According to PBEsol, the band of the bend of OH bonded to two Hf (the highest in wavenumber of 5 such; one mode per cell) at the reacting site after the step O-H* + (O)2HfCl2* → (O)3HfCl* + HCl (earlier: HfCl4 binds at O-H and loses Cl as HCl, then the grafted group loses Cl as HCl to another O-H; one surface proton had also moved) on OH-terminated monoclinic HfO2(001) (7.6 bridging OH nm⁻²) (1.1 nm² cell) (remark: such values missed their lab check in r2SCAN+rVV10; the product may have lower forms) has a harmonic wavenumber of 1177 cm-1.
At the rev-vdW-DF2 level, the band of the O-H stretch of weakly hydrogen-bonded OH bonded to Hf and Si (one mode per cell) at the reacting site after the step Ga-O-H* + HfCl4 → Ga-O-HfCl3* + HCl (earlier: GaMe3 binds at O-H and loses Me as CH4, then H2O replaces the grafted group's Me with OH, releasing CH4 (twice)) on α-cristobalite SiO2(101) surface with 4.9 single silanol groups per nm² (1.6 nm² cell) (remark: such values missed their lab check in r2SCAN+rVV10; the product may have lower forms) shows a harmonic wavenumber of 3390 cm-1.